Computed values

MgAu3Zn (space group P21/m)
functional: DFT (r2SCAN)
calculated bandgap: 0.0 eV

Bi2SrTe4 (space group Cmcm)
functional: hybrid DFT (HSE06)
calculated bandgap: 1.0 eV

Cs2NaMoBr6 (space group Fm-3m)
functional: hybrid DFT (HSE06)
calculated bandgap: 3.1 eV

HfTiBi (space group Pnma)
functional: DFT (r2SCAN)
calculated bandgap: 0.0 eV

PdBrF (space group R-3m)
functional: hybrid DFT (HSE06)
calculated bandgap: 2.2 eV

Cs2MgSnS4 (space group I-4)
functional: hybrid DFT (HSE06)
calculated bandgap: 3.6 eV

S2Ti9 (space group I41/amd)
functional: DFT (r2SCAN)
calculated bandgap: 0.0 eV

Tl2PtCl6 (space group Fm-3m)
functional: GW (G0W0@r2SCAN)
calculated bandgap: 3.5 eV

BiCd2ZrO6 (space group R3)
functional: hybrid DFT (HSE06)
calculated bandgap: 0.3 eV

As4La2NiPt3 (space group P-4m2)
functional: hybrid DFT (HSE06)
calculated bandgap: 0.0 eV

Cl4CsOTa (space group C2)
functional: hybrid DFT (HSE06)
calculated bandgap: 4.2 eV

ScSe3Ti (space group C2/m)
functional: hybrid DFT (HSE06)
calculated bandgap: 1.1 eV